{"compound": "gas-phase dissociative ionization e⁻ + Ga(SMe)3 → Ga(SMe)2 + SMe⁺ (rearranged) + 2 e⁻", "method": "CCSD(T)//ωB97X-D3(BJ)", "remark": "not checked against measurements", "thermochemical threshold energy at 0 K [eV]": 11.29}